Simulation summary

When an In atom (bonded to 4 O; 3.43 Å from the defect) at interstitial H (charge -1; as H on metal; nearest metals Ga at 1.7 Å, Zn at 1.8 Å, Ga at 3.1 Å, In at 3.4 Å and In at 3.5 Å) in low-density non-crystalline InGaZnO4 (mass density 4.75 g/cm³) is calculated with r²SCAN (remark: not checked against measurements; a learned potential made the glass; usually not the lowest form at this charge; without the cell's charged background, about 0.2 eV higher per unit of positive charge; with the core hole its sign may differ), the In 1s XPS binding energy shift (initial-state approximation) referenced to the mean of all In sites in the defect-free film is 0.06 eV and the initial-state ΔBE(In 1s) vs. the same atom without the defect is -0.30 eV.